Simulation summary

At the vdW-DF level, RuCoCuAl (P4mm) ([001]–[110] shear strain: +1.5%) shows a DOS within ~0.2 eV of EF of 1.228 states/eV per atom, an average electron speed at the Fermi level of 2.556 10⁵ m/s, a near-EF spin polarization of -35.26 % and a maximum local spin moment of 0.914 μ_B.

At the rev-vdW-DF2 level, CuSnZn2O4 (Imm2) (at 8 GPa) shows a volume of 12.3 A^3/atom.

At the DFT-PBEsol level, Fe2PdAl2B2 (Cmmm) (-2.4% biaxial strain parallel to (001), zero out-of-plane strain) shows a DOS within ~0.2 eV of EF of 0.431 states/eV per atom, a near-EF spin polarization of 1.14 %, a maximum local spin moment of 0.951 μ_B and an average in-plane stress (tensile positive) of -13.22 GPa.

At the hybrid DFT (HSE06) level, Ta2Sn2S7Se (P3m1) (at p = 1 GPa) shows a DOS within ~0.4 eV of EF of 0.271 states/eV per atom.

At the DFT-PBEsol level, SnHg5Se3TeS2 (Cm) shows a DOS within ~0.4 eV of EF of 0.261 states/eV per atom.

At the DFT-PBEsol level, V4CrMn (P4/mmm) shows a computed energy gap of 0.00 eV.

At the hybrid DFT (HSE06) level, La2ZnPtO6 (C2/m) shows a computed energy gap of 3.41 eV.

According to mBJ, BaSr2Ti3O9 (P-3m1) (+0.8% uniaxial strain along [11-20]) has an electron effective mass of 0.79 m_e.